Calculated properties

## antiperovskite Co3GaN, at the lattice parameters of Cr3GaN
LAK results
remark: doubtful: the run may have ended in a false, metastable or unconverged electronic or spin state
net spin moment: 0.90 μB/atom

## BiRuO3 (R3m)
DFT-PBE results
net spin moment: 0.18 μB/atom

## Pr3AlC (Pm-3m)
DFT-r2SCAN results
remark: doubtful: the cells may be in different spin or electronic states, so their differences needn't come from the stated change
net spin moment: 1.25 μB/atom

## Cs2MnNiI6 (P-3m1), -3.6% uniaxial strain along [1-100]
B3LYP results
net spin moment: 0.30 μB/atom

## hedenbergite (CaFeSi2O6), (001)-layered antiferromagnetic order
AM05 results
net spin moment: 0.00 μB/atom

## BaCoGe2O6 (C2/c)
PBE+U results
net spin moment: 0.00 μB/atom

## Cd4Mn2Se3Te3 (Pm), (001) biaxial strain, ε = -3.6%
DFT-HSE06 results
net spin moment: 0.83 μB/atom

## CsCl-type MnHg (Pm-3m), -3% biaxial strain in the (111) plane
DFT-PBE results
net spin moment: 0.00 μB/atom